First-principles data

Q: What does HSE06 + SOC give for p-type conduction in Sc₂P₃N₇ (P4̄2₁m)?
A: The S at carrier concentration 1e+18 cm⁻³ and T = 600 K is 744 μV/K, the S at carrier concentration 1e+19 cm⁻³ and T = 600 K is 546 μV/K, the S at carrier concentration 1e+20 cm⁻³ and T = 600 K is 349 μV/K and the S at carrier concentration 1e+21 cm⁻³ and T = 600 K is 167 μV/K.

Q: What does HSE06 + SOC give for conduction electrons in ordered CaZr₀.₅Ti₀.₅O₃ (P2₁/c)?
A: The S at carrier concentration 1e+18 cm⁻³ and T = 600 K is -715 μV/K, the S at carrier concentration 1e+19 cm⁻³ and T = 600 K is -518 μV/K, the S at carrier concentration 1e+20 cm⁻³ and T = 600 K is -329 μV/K and the S at carrier concentration 1e+21 cm⁻³ and T = 600 K is -161 μV/K.

Q: What does HSE06 + SOC give for p-type conduction in C₆H₆AgBF₄N₄ (Pc)?
A: The S at carrier concentration 1e+18 cm⁻³ and T = 600 K is 681 μV/K, the S at carrier concentration 1e+19 cm⁻³ and T = 600 K is 482 μV/K, the S at carrier concentration 1e+20 cm⁻³ and T = 600 K is 285 μV/K and the S at carrier concentration 1e+21 cm⁻³ and T = 600 K is 101 μV/K.

Q: What does r²SCAN + SOC give for electrons in BiSe2 (C2/m) (remark: The undoped crystal's own electrons and holes change the coefficient by 10 μV/K or more up to 10¹⁹ per cm³ at 900 K, and the second set's often at heavier doping and lower temperature too. Those values hang on the gap, and on giving electrons and holes the same relaxation time. r2SCAN usually makes a gap too narrow. HSE06 gives these bands a gap of 0.99 eV)?
A: The S at carrier concentration 1e+18 cm⁻³ and T = 600 K is -511 μV/K, the S at carrier concentration 1e+19 cm⁻³ and T = 600 K is -326 μV/K, the S at carrier concentration 1e+20 cm⁻³ and T = 600 K is -179 μV/K and the S at carrier concentration 1e+21 cm⁻³ and T = 600 K is -62 μV/K.

Q: What does r²SCAN + SOC give for p-type conduction in In₃SbS₆ (P2₁/m)?
A: The S at carrier concentration 1e+18 cm⁻³ and T = 600 K is 701 μV/K, the S at carrier concentration 1e+19 cm⁻³ and T = 600 K is 503 μV/K, the S at carrier concentration 1e+20 cm⁻³ and T = 600 K is 306 μV/K and the S at carrier concentration 1e+21 cm⁻³ and T = 600 K is 127 μV/K.

Task: estimate the HSE06 + SOC result for conduction electrons in matlockite-type strontium fluorobromide.
Answer: S at carrier concentration 1e+18 cm⁻³ and T = 600 K -526 μV/K, S at carrier concentration 1e+19 cm⁻³ and T = 600 K -331 μV/K and S at carrier concentration 1e+20 cm⁻³ and T = 600 K -154 μV/K

Q: What does HSE06 + SOC give for conduction electrons in AlSb (aluminum antimonide)?
A: The S at carrier concentration 1e+18 cm⁻³ and T = 600 K is -617 μV/K, the S at carrier concentration 1e+19 cm⁻³ and T = 600 K is -420 μV/K, the S at carrier concentration 1e+20 cm⁻³ and T = 600 K is -231 μV/K and the S at carrier concentration 1e+21 cm⁻³ and T = 600 K is -103 μV/K.

Task: estimate the r²SCAN + SOC result for conduction electrons in LiGeBO₄ (I4̄).
Answer: S at carrier concentration 1e+18 cm⁻³ and T = 600 K -515 μV/K, S at carrier concentration 1e+19 cm⁻³ and T = 600 K -319 μV/K and S at carrier concentration 1e+20 cm⁻³ and T = 600 K -141 μV/K